Calculated properties

cubic Cu (copper) [Fm-3m], substrate-free layer, 1.14 nm thick, parallel to the (110) plane, 9 atomic layers, with 5.5 F atoms/nm² adsorbed in an ordered layer on the top face; r2SCAN meta-GGA (remark: not checked against measurements); [E(slab + n F) − E(slab) − (n/2) E(F2)]/n without ZPE: -3.39 eV
Cr at the Σ7 [-111] symmetric tilt boundary with a (321) boundary plane in bcc Mo, one solute atom per 0.93 nm²; r2SCAN meta-GGA (remark: not checked against measurements); solute energy at the most stable free-surface site on either side of the fracture, relative to substitutional solution in bulk Mo (negative = segregates): -0.58 eV
aqueous oxidation of the SiH(OH)-Si back bond at an edge site of an H-capped Si10 cluster modelling silicon (100), by H2O2 with HF, 3 further explicit waters, etchant at 1 mol/L, its parts already together, multistep oxidation; LC-ωPBE-D3(BJ)/SMD//B3LYP-D4 (remark: this method missed its lab check); reactant-complex free energy at 25 °C, referenced to the free reactants: 13.1 kJ mol⁻¹; Gibbs free energy of the first transition state (Si-O bond formation and 5 H transfers) relative to the separated reactants at 25 °C: 53.3 kJ mol⁻¹; Gibbs free energy of the intermediate (adduct) relative to the separated reactants at 25 °C: 38.1 kJ mol⁻¹; Gibbs free energy change from the free reactants to the second transition state (Si–O bond forms as the Si–Si and O–O bonds break, with 3 hydrogen transfers) at 25 °C: 92.1 kJ mol⁻¹; Gibbs free energy of the product complex relative to the separated reactants at 25 °C: -477.4 kJ mol⁻¹
clean (2 × 1) Ge(001) surface, band of the rock of PH2 bonded to Ge (one mode per cell) at the reacting site after the step PH3(g) → PH2* + H* (at the two atoms of one dimer (bare Ge and bare Ge)), 2.6 nm² cell; GGA-PBEsol (remark: the product may have lower forms); wave number (harmonic): 641 1/cm
polar orthorhombic zirconium oxide, Zr-site Ba (BaZr); DD-RSH-CAM (remark: this charge state isn't settled); nearest-neighbor Ba-O distance (charge state 0): 2.45 Å; off-center displacement of Ba (charge state 0): 0.42 Å
interstitial H near the interface of HfO2/SiO2 on Si(110), 1.8 Å into the amorphous SiO2 from interface 1, the upper (110) face of Si against SiO2, bonded to 1 O at charge +1, bonded to 1 Hf + 1 Si at charge -1, Fermi level at the VBM of Si, against H2 molecules; HISS (remark: one site in one model; its depth differs with its charge; not checked against measurements); E^f (q = -1): 1.83 eV
rearranged form of amorphous Al2O3 with OH, then modified (added HF: 0.9 per nm²), recoil ejection of AlF(OH) from the surface, kick along the outward normal to the group AlF(OH) as a whole, which has 2 Al-O bonds to the surface and whose Al lies 2.05 Å below the highest atom, 1.11 nm² cell at 0 K; RPBE on r2SCAN geometries (remark: not checked against measurements; a learned potential made the glass); single-point removal energy of neutral AlF(OH) with no geometry optimization: 7.03 eV
Sc–O bond cleavage in ScCl2(H2O)-OSc(OH)2(H2O) (a cluster model of Sc2O3) by HF in aqueous solution, 3 further explicit waters, etchant at 1 mol/L, a path on which the metal first binds the new group; ωB97M-V/C-PCM//B3LYP-D4 (remark: this method missed its lab check; the change with temperature is unreliable; the metal has fewer neighbors than in many solids, so may react far more easily than its film; the metal may hold too few waters; ωB97M-V's barriers on metals are below measured ones; forms with a further bridge, which can be much lower, were left out); log₁₀(k_TST/s⁻¹) per bond (80 °C, [etchant] = 1 M): 3.2
reaction Rh(EtCp)(cod)* → Rh(EtCp)* + cod* on Rh(111) precovered with 10.2 H per nm², 1.57 nm² cell, cod: 1,5-cyclooctadiene; harmonic transition-state theory on RPBE//rev-vdW-DF2 (remark: DFT didn't follow the whole path; may be too fast, as any rise to the separated fragments isn't counted; the reactant is unbound in this method, so this means little); log10(k1/s⁻¹), forward step, T = 200 °C: -5.3; log10(k1/s⁻¹), forward step, T = 300 °C: -2.0; log10(k1/s⁻¹), forward step, T = 400 °C: 0.3
gas-phase dissociative ionization e⁻ + Ti(NMe2)2 → Ti(NMe2) + NMe2⁺ (rearranged) + 2 e⁻; ωB97M-V//ωB97X-D3(BJ) (remark: not checked against measurements; a ground state's spin is unsure); 0 K thermochemical limit for the reaction: 9.21 eV
tetragonal (P42/nmc) HfO2 co-doped with 6.25 at.% La and 3.12 at.% W (cation basis), stress-free, one quasi-random Hf29La2WO64 cell; DFT-LDA (remark: the same calculation in r2SCAN+rVV10 missed its lab check; the tetragonal cell is distorted, and is tetragonal only on average); tr(ε^S)/3 (static, relative): 29.7; smallest eigenvalue of the static εr tensor at zero strain change: 27.3; intermediate principal clamped static permittivity ε^S: 28.4; maximum principal static dielectric constant, strain-clamped: 33.5
conversion of Hf(N(CH3)2)4(NH2)* to Hf(N(CH3)2)4* + NH2* on the Hf/N-terminated (100) facet of HfN; harmonic transition-state theory on RPBE//rev-vdW-DF2; log10(k1/s⁻¹), forward step, T = 200 °C: 3.4; log10(k1/s⁻¹), forward step, T = 300 °C: 5.2; log10(k1/s⁻¹), forward step, T = 400 °C: 6.4; log10 kb (s⁻¹ per site, unit coverages) at 300 °C: 8.3
wurtzite-structure Al0.75Sc0.25N with 6.25% cation-site occupancy by zirconium and 2.08% charge-compensating metal-site vacancies, (0001) film at -2% biaxial strain, one quasi-random Al32Sc12Zr3N48 cell, lowest unconstrained path found for polarization reversal in 48 formula units; HSE06 on r2SCAN+rVV10 geometries; calculated energy band gap (at the transition state): 3.33 eV
gaseous ScEt3, name: triethylscandium; binary-encounter-Bethe (BEB) theory on G0W0 levels//ωB97X-D3(BJ) (remark: not checked against measurements); maximum total electron ionization cross section σ_max: 23.8 Å²; position of the maximum in the electron ionisation cross-section: 69 eV
vacancy-compensated La-doped Pca2₁ ZrO2, La on 6.25% of cation sites and vacancies on 1.56% of O sites, clamped to the polar phase's (111) plane at +3% biaxial strain, in its own lowest orientation, one quasi-random Zr30La2O63 cell; GGA-PBEsol (remark: not checked against measurements); min(apc, bpc, cpc): 5.140 Å; intermediate-length cell edge in the pseudocubic setting: 5.199 Å; longest edge of the pseudocubic cell: 5.282 Å
rhombohedral dibismuth tritelluride [R-3m], Bi-site Y (YBi), with the pure elements as reservoirs; r2SCAN+rVV10 with HSE06 band edges (remark: not checked against measurements); ΔHf (EF = E_VBM + Eg/2): -3.35 eV; stable charge state q at midgap EF: 0.00 e
amorphous HfO2 with 6.7 OH per nm², then modified (OH replaced by F: 5.0 per nm²), recoil ejection of HfF from the surface, kick along the outward normal to the group HfF as a whole, which has 3 Hf-O and 2 Hf-F bonds to the surface and whose Hf lies 1.91 Å below the highest atom, 1.19 nm² cell at 0 K; RPBE on r2SCAN geometries (remark: not checked against measurements; a learned potential made the glass); single-point removal energy of neutral HfF with no geometry optimization: 18.09 eV
α-quartz silicon(IV) oxide [P3221], Si-site As neighboring Si-site Ga (AsSi–GaSi), charge +1, spin 1/2, about C1 symmetry, nucleus: Ga with 4 O at 1.75 to 1.94 Å, part of the defect, 1.94 Å from the atom with the most spin; r2SCAN on HSE06 geometries (remark: HSE06, which gave the structure, may spread the hole too far); local spin population from Voronoi analysis: -0.009 electrons
polar orthorhombic (Pca21) Hf0.5Zr0.5O2 with Sr on 3.12% of the cation sites and compensating vacancies on 1.56% of the O sites, (111) film at -3% biaxial strain, one quasi-random Zr16Hf15SrO63 cell; r2SCAN+rVV10; average polar anion displacement relative to the fluorite structure: 0.299 Å
Ta(CH3)3Cl2* + H* → Ta(CH3)3Cl* + HCl* on Al-terminated Al3Ta(110) with a H precoverage of 17.2 per nm², 1.4 nm² cell; r2SCAN+rVV10//rev-vdW-DF2 (remark: the same calculation in rev-vdW-DF2 missed its lab check on clean surfaces' barriers; the surface itself rearranges; the layer rearranges into a higher form than its reference, and a lower one may exist; the barrier may be too high, as the path starts above the reactants' lowest state; the search may have missed a lower arrangement of the layer; may include a further rebuilding of the surface; the path's real top is probably higher; a lower path may have been missed; only an estimate, as no saddle converged); activation energy Ea (reference: reactants adsorbed separately): 3.67 eV
gaseous CoOF2, name: difluorooxocobalt; binary-encounter-Bethe (BEB) theory on G0W0 levels//ωB97X-D3(BJ) (remark: not checked against measurements); total electron ionization cross section at 15 eV: 0.137 Å²; total electron ionization cross section at 20 eV: 1.23 Å²; total electron ionization cross section at 30 eV: 3.22 Å²; total electron ionization cross section at 50 eV: 5.43 Å²; total electron ionization cross section at 70 eV: 6.40 Å²; total electron ionization cross section at 100 eV: 6.94 Å²
amorphous indium gallium zinc oxide with an atomic ratio of In:Ga:Zn = 1:4:1, metal with a share of the trapped electrons at an O vacancy (charge 0); HSE06 ΔSCF on r2SCAN geometries (remark: not checked against measurements; a learned potential made the glass; some sites include a lasting rearrangement of the glass); avg. ΔBE(Zn 2p) (4 Zn sites, vs. mean Zn BE of the defect-free film): 0.14 eV; min. ΔBE(Zn 2p) (4 Zn sites, vs. mean Zn BE of the defect-free film): -0.43 eV; Eb(Zn 2p, highest of 4 Zn sites) − Eb(Zn 2p, defect-free film mean): 0.49 eV; site-to-site variation (1σ) in the Zn 2p core-level shift across the 4 sites where the atom in question is Zn: 0.44 eV
CH3Br adsorbate on the Si termination of HfSi(210) (axis convention b < c < a); detailed balance with unit sticking on rev-vdW-DF2 (remark: this method missed its lab check on binding energies); lg(k_des/s⁻¹) at T = 200 °C: 6.6; lg(k_des/s⁻¹) at T = 300 °C: 8.0; lg(k_des/s⁻¹) at T = 400 °C: 9.0
added Co atom in a-SiCN:H (H content 21 at.%), Fermi level at mid-gap; PBEsol on r2SCAN geometries (remark: not checked against measurements; the glass is a bond-switching model; the guest binds to a flaw of the glass in some cells); q of the most stable charge state: 0.00 e
C2/m β-Ga2O3 with 8.33% Pb-for-Ga substitution (3.2×10²¹ dopants per cm³), periodic array of neutral dopants, site beside 6 O, at the undoped r2SCAN lattice, site symmetry m, no spin-orbit coupling; LAK on r2SCAN geometries (remark: not checked against measurements; its carriers are neither clearly free nor bound); calculated centre of gravity of the majority-spin impurity band in the band gap above the top of the valence band: 2.26 eV; calculated E_min − E_VBM for the majority-spin impurity band in the gap: 1.65 eV; calculated majority-spin in-gap impurity band maximum above the valence band edge: 2.45 eV; occupancy of the majority-spin in-gap impurity band: 98 %; Pb contribution to the majority-spin impurity band in the band gap: 38 %; contribution from the neighbours of Pb to the impurity band in the band gap (majority spin): 50 %
bare Si(100) in the p(2×2) buckled-dimer reconstruction, C atom (bonded to 3 H and Si; one of 3 alike) of intact adsorbed SiMe3(OH), coverage 0.85 per nm²; HSE06 ΔSCF on r2SCAN+rVV10 geometries (remark: not checked against measurements; at best metastable, as a reacted form is lower); core-level C 1s binding-energy shift (relative to C bonded to 3 H and Si in gaseous SiMe3(OH)): -0.10 eV
RhSi [P213], B20 structure, in tension along [111], other stresses relaxed; RPBE (remark: the same calculation in r2SCAN missed its lab check); ideal tensile strength (first maximum of the true stress): 17.7 GPa
pristine platinum (111) substrate, O atom (bonded to C; O-C 1.17 Å; one of 3 alike) of intact adsorbed Mo(CO)6, coverage 0.94 per nm²; r2SCAN ΔSCF on r2SCAN+rVV10 geometries (remark: not checked against measurements; at best metastable, as a reacted form is lower); core-level shift (CLS) of O 1s, after addition of the surface's pre-adsorption work function, with respect to O bound to C in the free hexacarbonylmolybdenum(0) molecule: -2.69 eV; initial-state part of the O 1s shift (relative to O bonded to C in gaseous hexacarbonylmolybdenum, after adding the adsorbate-free surface's work function): -0.18 eV; final-state (screening) part of the O 1s shift (relative to O bonded to C in gaseous hexacarbonylmolybdenum, after adding the adsorbate-free surface's work function): -2.51 eV
glassy LaAlO3, reaction Al-O + NH3 → Al-NH2 + H-O of one molecule with one Al-O bond, at one 1.78 Å bond picked for a low transition state and for a low product, with the attacked Al bonded to 4 O, and the leaving O to 3 Al and 1 La at angles of 91°, 92° and 175° to the bond; PBE0-D3(BJ) on r2SCAN+rVV10 geometries (remark: barely checked against measurements; a learned potential made the glass; other bonds change too; probably about 0.2 eV too low, to judge by coupled cluster on molecules; the search is unsure in glasses with a metal); transition state energy ETS (referenced to the free gas and pristine glass): -0.17 eV; ΔE‡ relative to the molecule's lowest minimum beside the bond: 0.83 eV
HfZrO4 [Pc], Mn on Hf's site, polar orthorhombic phase, Hf and Zr in alternate (001) planes, charge +1, spin 2, about C1 symmetry, nucleus: Hf with 7 O at 2.02 to 2.35 Å, 3.32 Å from the atom with the most spin; r2SCAN on HSE06 geometries (remark: hardly checked against measurements for such a metal; a state with opposed spins is lower; the ground state is unsure; the isotropic part lacks core polarization); isotropic hyperfine coupling constant of ¹⁷⁷Hf: 2.71 MHz; axial part (A∥ − A_iso)/2 of the ¹⁷⁷Hf hyperfine tensor: 0.26 MHz
adlayer of Cp on Al/Cu-terminated θ-CuAl2(101), 1.88 nm² cell; rev-vdW-DF2; work function at a coverage of 4.8 per nm²: 4.34 eV; Δq_Bader per adsorbate (mean, negative for electron gain) at 4.8 nm⁻²: -0.66 e; work function at a coverage of 5.3 per nm²: 4.46 eV; Δq_Bader per adsorbate (mean, negative for electron gain) at 5.3 nm⁻²: -0.67 e
fully OH-capped 4H-SiC(0001) surface, one OH per topmost Si, ordered monolayer of the aminosilane C10H16F9NSi (O-H* + R-SiMe2(NMe2) → O-SiMe2R* + HNMe2, R = 1H,1H,2H,2H-perfluorohexyl), 3.05 molecules per nm², 1 per cell; BEEF-vdW on rev-vdW-DF2 geometries (remark: this kind of calculation missed its lab check; on the hexagonally stacked one of this polytype's two terraces; such changes were mostly too negative; the uncoated slab has two close forms, which differ in work function); coating-induced vacuum level shift without band bending: 1.40 eV